First-principles data

Calculations on the etch step (*O)3Si(SH) + HF(g) → (*O)2SiF(SH) + *OH (HF breaking the Si-O back bond) on α-cristobalite SiO2(101) slab terminated by 4.9 single Si–OH groups per nm² of surface (1.63 nm² cell) with r2SCAN+rVV10 (remark: not checked against measurements) yield an initial-state adsorption energy Ead (negative for binding) of -0.59 eV, an E_rxn (product minus isolated reactants) of 0.49 eV and an energy change on forming the product from the separated reactants at the most favourable site identified of -0.44 eV. With HISS, we obtain for oxygen interstitial defect in a-Ga-Zn-O, Ga/Zn = 5/1 (at a site where it rests at charge 0 as a peroxide ion, with O bonded to Ga at 1.88 Å, Zn at 2.33 Å, and O bonded to Ga at 1.96 Å, Zn at 2.05 Å, Fermi level at the conduction band minimum, against ½O2) (remark: a learned potential made the glass; not checked against measurements, and a related check on crystals missed; one site in one model) a formation energy of the defect in the 0 charge state of 1.48 eV and a formation energy of the defect in the -2 charge state of -2.16 eV. With r2SCAN, we obtain for an O atom (bonded to 2 In and 2 Zn; 3.62 Å from the defect) at an O vacancy (charge 0; the missing O was bonded to 2 In, 1 Ga and 1 Zn; nearest metals In at 1.5 Å, In at 1.7 Å, Ga at 2.3 Å, Zn at 2.9 Å and Ga at 3.4 Å) in amorphous In-Ga-Zn oxide (In:Ga:Zn = 3:1:2) (remark: such values missed their lab check; a learned potential made the glass; includes a lasting rearrangement of the glass) a ¹⁷O C_Q of 2.64 MHz and a η (EFG) of 0.60. Calculations on the H⁻ + GeH(C2H4)⁺ ion-pair channel of gas-phase GeH2(C2H4) under electron impact with CCSD(T)//ωB97X-D3(BJ) (remark: not checked against measurements) yield a 0 K thermochemical limit for the reaction of 9.12 eV. With RPBE//rev-vdW-DF2, we obtain for RhCl adsorbed on Rh(211) precovered with 7.5 O per nm² (1.07 nm² cell) (remark: the same calculation in rev-vdW-DF2 missed its lab check on clean surfaces; the layer rearranges into a higher form than its reference, and a lower one may exist) a formation energy with Rh(s), HCl(g) and H2(g) as reference states of -0.16 eV and a weakening of adsorption relative to the clean surface (positive if weaker) of 0.60 eV. With transition-state theory on r2SCAN+rVV10, we obtain for MoCl5 adsorbed on a full inhibitor layer of acetylacetone (enol) (bound by Hacac → C5H7O2* + ½ H2; 3.4 per nm²), less one molecule per cell, on clean TiN(100) (1.78 nm² cell) (remark: not checked against measurements; with estimated vibrations) an Arrhenius activation energy of molecular desorption at 400 °C of 3.71 eV, a log10 of the pre-exponential factor for molecular desorption in s⁻¹ at 400 °C of 19.3, a common logarithm of k_des in s⁻¹ for the molecularly adsorbed species leaving intact at 250 °C of -16.5, a common logarithm of k_des in s⁻¹ for the molecularly adsorbed species leaving intact at 400 °C of -8.5 and a common logarithm of k_des in s⁻¹ for the molecularly adsorbed species leaving intact at 550 °C of -3.4. With transition-state theory on HSE06-D3(BJ)//r2SCAN+rVV10, we obtain for the reaction O-H* + Mo(PhEt)2 → O-Mo(PhEt)(PhEt·H)* (Mo(PhEt)2 = bis(ethylbenzene)molybdenum) at a full inhibitor layer of (dimethylamino)trimethylsilane (bound by SiMe3(NMe2) + H* → SiC3H9* + C2H7N; 2.7 per nm²) on amorphous Al2O3 with 7.2 OH/nm² (1.11 nm² cell, gas at 10 Pa) (remark: not checked against measurements; a spectator ligand has slipped on or left its metal; crowded by its periodic images; one patch of a glass that a learned potential made; the slab has a lower form; with estimated vibrations) an Ea(from adsorbed state, 250 °C) in the Arrhenius rate law of 4.42 eV, a log10 of the rate constant from the adsorbed state in s⁻¹ at 250 °C of -30.4 and a log10 of the gross forward rate per site in s⁻¹ at 250 °C, not corrected for the reverse reaction of -36.9. With LAK on r2SCAN geometries, we obtain for an O atom (bonded to 1 In, 1 Ga and 1 Zn; 3.02 Å from the defect) at an O vacancy (charge +2; the missing O was bonded to 1 In and 2 Ga; nearest metals In at 2.5 Å, Ga at 2.6 Å, Ga at 2.8 Å, Zn at 3.3 Å and Zn at 3.3 Å) in amorphous InGaZnO4 of low density (4.75 g/cm³) (remark: such values missed their lab check; a learned potential made the glass) a ¹⁷O C_Q of 4.60 MHz. With r2SCAN on r2SCAN+rVV10 geometries, we obtain for a C atom (bonded to 2 H, O and C) of intact adsorbed EtOH on clean AlN(10-10) (coverage 1.08 per nm²) (remark: at best metastable, as a reacted form is lower) an atoms-in-molecules (AIM) charge on C in the ground state of 0.40 e, a Bader charge of C with the core hole (hole charge included) of -0.64 e and a ΔN_Bader of the adsorbate (core-hole state minus ground state, overestimates charge transfer) of 0.21. Calculations on Co at a substitutional site (CoRu) in Ru (P6_3/mmc) with optB86b-vdW on r2SCAN geometries yield a Co magnetic moment of 0.0 μ_B. Calculations on a free-standing (100) film of 6 cation layers cut from monoclinic (P21/c) ZrO2 (with 2 H2O taken up on each face per 28 Å² cell) with r2SCAN+rVV10 (remark: not checked against measurements) yield an average bond length of 2-fold coordinated surface O of 2.03 Å, a Bader partial charge averaged over surface oxygen atoms bridging 2 cations of -1.27 e, an average bond length of 4-fold coordinated surface O of 2.21 Å, a Bader partial charge averaged over surface oxygen atoms bridging 4 cations of -1.36 e, an avg. M–OH bond length (surface OH, bound to 1 cation) of 2.11 Å and a mean Bader charge qB of surface OH ligands bound to 1 metal centre of -0.67 e. With LAK on r2SCAN geometries, we obtain for the nearest metal to an H on metal at an O vacancy holding one H (charge +1) in amorphous In-Ga-Zn oxide (In:Ga:Zn = 4:2:3) (remark: such values missed their lab check; a learned potential made the glass; some sites include a lasting rearrangement of the glass) an absolute ⁶⁷Zn C_Q (mean of 4 sites where that metal is Zn) of 21.6 MHz, a smallest magnitude of C_Q = e²qQ/h for ⁶⁷Zn among 4 sites where the species is Zn of 16.8 MHz, a ⁶⁷Zn C_Q magnitude (max of 4 Zn sites) of 27.3 MHz, a 1σ width of the distribution of zinc-67 quadrupolar coupling (C_Q) magnitudes over 4 Zn sites of 5.0 MHz, an arithmetic mean of the unsigned ⁷¹Ga quadrupole couplings C_Q (eQV_zz/h) at 7 such gallium sites of 20.8 MHz and a ⁷¹Ga QCC magnitude (C_Q), min. of 7 sites where the metal is Ga of 11.3 MHz. Calculations on the reaction Al(N(CH3)2)* + H* → Al* + HN(CH3)2* on Al-terminated Al3Ta(110) with r2SCAN+rVV10//rev-vdW-DF2 (remark: this method puts whole depositions too far uphill) yield an energy of reaction with all species adsorbed separately of -0.38 eV. With r2SCAN, we obtain for gadolinium-doped wurtzite AlN (8.33% of cation sites) (stress-free, one quasi-random Al44Gd4N48 cell) (remark: the same calculation in HSE06 missed its lab check; 4f levels left out) a calculated E_gap (counting any defect levels) of 4.08 eV. Calculations on gas-phase dissociative attachment (e + C2H5 → CH2⁻ + CH3) (parent molecule: ethyl radical) with ωB97M-V//ωB97X-D3(BJ) (remark: not checked against measurements) yield a 0 K thermochemical limit for the reaction of 3.63 eV. Calculations on an ordered monolayer of the sulfonic acid C4H10O3S (R-SO3H → RSO3* + ½ H2, R = butyl) on bare Co(0001) substrate (3.17 molecules per nm², 1 per cell) with BEEF-vdW on rev-vdW-DF2 geometries (remark: this kind of calculation missed its lab check; such changes were mostly too negative) yield a ΔWF upon coating of -1.95 eV. With HSE06 on r2SCAN geometries, we obtain for an O atom (bonded to 2 In and 1 Zn; to 3 In without the defect; 2.83 Å from the defect) at an O vacancy holding two H (charge 0; as two H on metals; the missing O was bonded to 4 In; nearest metals In at 1.9 Å, In at 2.4 Å, In at 2.6 Å, In at 3.5 Å and In at 3.6 Å) in amorphous mixed oxide of indium, gallium and zinc in the atomic proportions 2:1:1 (remark: such values missed their lab check; a learned potential made the glass; includes a lasting rearrangement of the glass) a ¹⁷O C_Q of 4.40 MHz. Calculations on an interstitial As atom (As_{i}) in Si (net spin 0 μB at charge +3 and 1 μB at charge +2) with HSE06 (remark: the same atoms are lower as another defect; it has rearranged away from the named sites; one charge is never the lowest (negative U); one vibration describes it poorly; such values missed their lab check) yield a Huang-Rhys parameter for charge state +3, from the relaxed geometry of charge state +2 of 34, an effective phonon energy at charge +3, +3/+2 configuration coordinate of 29 meV, a Huang-Rhys parameter for charge state +2, from the relaxed geometry of charge state +3 of 4.4 and an effective phonon energy at charge +2, +3/+2 configuration coordinate of 15 meV. With ωB97M-V/SMD//B3LYP-D4, we obtain for Si-N bond breaking by 2 HF (aqueous, Si3N4 cluster model Si(NH2)3-NHSiH3) (3 further explicit waters, etchant at 1 mol/L, its parts already together, associative path) (remark: this method missed its lab check) a free energy of adduct intermediate IM3 with respect to the isolated reactants at 25 °C of -99.2 kJ/mol, a free energy of the adduct INT4 relative to the isolated reactants at 25 °C of -57.3 kJ/mol, a G(TS5) − G(separated reactants) for H transfer at 25 °C of -52.5 kJ/mol, a relative free energy ΔG of the adduct IM5 at 25 °C (separated reactants taken as zero) of -61.4 kJ/mol, a Gibbs energy of the sixth activated complex (Si-N cleavage) minus the summed Gibbs energies of the isolated reactants at 25 °C of -54.8 kJ/mol and a Gibbs free energy of the product complex relative to the separated reactants at 25 °C of -103.6 kJ/mol. Calculations on substitutional C on the O site (CO) in monoclinic HfO2 (P2_1/c) (charge -1, spin 1/2, on the O site with 4 Hf at a mean 2.20 Å, about C1 symmetry, nucleus: O with 4 Hf at 2.12 to 2.29 Å, 2.68 Å from the atom with the most spin) with r2SCAN on HSE06 geometries (remark: this charge is never the stable one; in a test radical the isotropic part was over 25% off the all-electron value) yield a ¹⁷O A_iso of -20.4 MHz and an anisotropic ¹⁷O hyperfine coupling constant b (A∥ = a + 2b) of -5.82 MHz. Calculations on a vacant P site (VP) in InP (charge -1, atom: In with 3 P at 2.59 to 2.74 Å and 1 In at 3.04 Å, 2.2 Å from the defect) with r2SCAN (remark: the vacancy's electrons may be shared out unevenly) yield a QTAIM atomic charge of In in the ground state of 0.58 e and a Δq_Bader(In) relative to the pristine bulk of -0.24 e. Calculations on Ni3ZnB2 (C2/m) (r2SCAN structure, axes b < c < a) with LAK yield an average Fermi velocity of 4.35 ×10⁵ m/s. Calculations on O2 on Ir(111) in the presence of preadsorbed acac (3.1 ligands/nm²) (1.61 nm² cell, acac: acetylacetonate) with RPBE//rev-vdW-DF2 (remark: the same calculation in rev-vdW-DF2 missed its lab check on clean surfaces; the layer rearranges into a lower form than its reference; an adsorbed state may be short-lived; the layer has a lower arrangement that the search missed; the search may have missed a lower arrangement of the layer) yield an Ead (negative = bound) of -0.30 eV. Calculations on an O atom (bonded to 2 In and 1 Ga; 3.91 Å from the defect) at interstitial H (charge -1; as H on metal; nearest metals In at 1.9 Å, In at 2.0 Å, In at 2.2 Å, Zn at 2.9 Å and Ga at 3.2 Å) in amorphous In-Ga-Zn oxide (In:Ga:Zn = 2:2:1) with LAK on r2SCAN geometries (remark: such values missed their lab check; a learned potential made the glass; usually not the lowest form at this charge) yield a ¹⁷O C_Q of 5.66 MHz. Calculations on cyclo[CCCH(O)CHCHCH]_ads → cyclo[CCCCH(O)CHCH]_ads + H_ads at the molybdenum (321) surface with RPBE//rev-vdW-DF2 (remark: not checked against measurements) yield an energy of reaction with all species adsorbed separately of 0.06 eV. Calculations on a Br atom (bonded to Al; one of 3 alike) of gaseous aluminium tribromide (AlBr3) (isolated molecule) with PBEsol ΔSCF on r2SCAN+rVV10 geometries (remark: its lab check passed, but lacked some of these elements) yield an EB(Br 3d5/2) (E_vac = 0, calibrated to one experimental line) of 76.44 eV and a ΔBE(Br 3d5/2) vs. Br bonded to H in HBr(g) of -0.92 eV. With HSE06 (partly with r2SCAN force constants) + T-matrix and Boltzmann transport, we obtain for substitutional Si on the B site (SiB) in BN (F-43m) (charge +1, no free-carrier scattering, 1e20 defects/cm³) (remark: the same calculation in r2SCAN missed its lab check on dopants that give free carriers; the defect's scattering is probably a little low) a relative lowering of the 300 K lattice thermal conductivity of 39 % and an additional thermal resistivity at 300 K of 0.71 m K/kW. With ωB97M-V without VV10//ωB97X-D3(BJ), we obtain for gaseous EtSH (name: ethanethiol) (remark: not checked against measurements) an average static electronic dipole polarizability of 7.36 Å3. Calculations on solid In(C4H10NO)(Me)2 (C4H10NO has SMILES CNCCC[O-]) (molecular crystal, space group P21, 2 formula units per primitive cell, hypothetical packing copied from the Ga analogue) with rev-vdW-DF2 (remark: the real compound may be bridged, and far less volatile) yield a density of 1.709 g/cm^3, a unique-axis cell parameter of 7.245 Å and a frequency of the lowest optical mode at the Γ point of 38 cm-1. Calculations on the reaction O-H* + HfI4 → O-HfI3* + HI on β-phase Si3N4(0001) covered by 6.0 OH and 6.0 NH per nm² (1.50 nm² cell, gas at 10 Pa) with transition-state theory on HSE06-D3(BJ)//r2SCAN+rVV10 (remark: r2SCAN+rVV10 missed its lab check on sticking probabilities; a lower path may exist; the slab has a lower form) yield a log kb (base 10, backward reaction, s⁻¹) at 250 °C of 3.7 and a log10 of the fraction of impinging molecules that react at 250 °C of -2.5. With r2SCAN+rVV10, we obtain for the 4-formula-unit SrTiO3 perovskite supercell with 1 La substituted for Sr and 1 Al for Ti (lowest arrangement found, (111) film clamped to the lattice of SrRuO3, space group P1) (remark: not checked against measurements; for one orientation of the dopants) an O weight at the valence band maximum (VBM) of 0.97 and a titanium character of the conduction-band-edge states of 0.95. Calculations on pseudomorphic Pd on W(110) (3 monolayers) with r2SCAN+rVV10 yield a work function Φ of 5.21 eV, a minimum first-layer–substrate W distance of 2.68 Å, a Bader charge per atom in the first layer of -0.29 e, a magnitude of the Hirshfeld spin moment per top-layer atom of 0.00 μ_B and a d-band center of the topmost atomic layer (EF = 0) of -1.62 eV.